{"compound": "Al1 Ga1 P2", "space_group": "Cm", "system": "+1.2% strain applied along the [010] axis", "method": "PBEsol+D3", "remark": "doubtful", "mean electron effective mass [electron masses]": 0.32}
{"compound": "CdZn3S2Se2", "space_group": "R3m", "method": "rVV10", "mean electron effective mass [electron masses]": 0.10}
{"compound": "Sn1 Te2 Zn1", "space_group": "P6₃mc", "method": "DFT (PBE)", "mean electron effective mass [electron masses]": 0.35}
{"compound": "NaNbO3", "space_group": "R3m", "system": "+6.75% shear strain between [1-100] and [11-20]", "method": "GLLB-SC", "remark": "doubtful: the cells may differ in a second way, such as a distortion that only some of them made, so their differences needn't come from the stated change", "mean electron effective mass [electron masses]": 0.61}
{"compound": "Ga2 In2 S1 Se3", "space_group": "R3m", "method": "LAK", "mean electron effective mass [electron masses]": 0.17}
{"compound": "Mn1 Re1 S4", "space_group": "P-1", "system": "-0.75% strain applied along the [001] axis", "method": "PBE+D3(BJ)", "remark": "doubtful: the result may have an error that comes from the set-up or the analysis", "mean electron effective mass [electron masses]": 4.70}
{"compound": "Ge4 S2 Se1 Te1", "space_group": "Pm", "system": "(001)-plane biaxial strain: +3%", "method": "rev-vdW-DF2", "mean electron effective mass [electron masses]": 0.27}
{"compound": "Al1 B3 N3 P1", "space_group": "Cm", "system": "(001)-plane biaxial strain: +1%", "method": "GFN1-xTB (tight binding)", "mean electron effective mass [electron masses]": 1.13}
{"compound": "Cl9 In5", "space_group": "R-3c", "system": "(0001)-plane biaxial strain: +2.4%", "method": "DFT (PBEsol)", "mean electron effective mass [electron masses]": 0.61}
{"compound": "O6 Pb1 Sn1 Ti1 Zr1", "space_group": "Imm2", "method": "optB88-vdW", "remark": "doubtful", "mean electron effective mass [electron masses]": 0.99}
{"compound": "Pt1 S2 Se2 Zr1", "system": "2D sheet", "method": "DFT (PBEsol)", "mean electron effective mass [electron masses]": 0.41}
{"compound": "Mg3Zn5S4Se4", "space_group": "Pm", "system": "+1.5% uniaxial strain along [010]", "method": "PBE+D3", "mean electron effective mass [electron masses]": 0.16}